DFT results

Tricarbonyl(2,3-dimethylbutadiene)ruthenium adsorbed on a full inhibitor layer of acetic acid (bound by AcOH + OH* → C2H3O2* + H2O; 3.4 per nm²) on non-crystalline SiO2 with 4.1 surface OH groups per square nanometer (cell footprint 1.45 nm²) was studied in transition-state theory on ωB97M-V//r2SCAN+rVV10 (remark: not checked against measurements; one patch of a glass that a learned potential made; the slab has a lower form; with estimated vibrations), where its Ea(molecular desorption, 250 °C) in the Arrhenius rate law equals 0.73 eV, its log10[k_des,mol (s⁻¹)] at 150 °C equals 9.7, its log10[k_des,mol (s⁻¹)] at 250 °C equals 11.4 and its log10[k_des,mol (s⁻¹)] at 350 °C equals 12.5.